optB88-vdW//rev-vdW-DF2 run on surface-bound SiF3I on PtSi (011) in the b < a < c axis setting, Si-terminated (remark: the same calculation in rev-vdW-DF2 missed its lab check) finished: E_ad (negative = bound) = -0.45 eV, formation energy referenced to gas-phase HF, SiH4, HI and H2 = -5.04 eV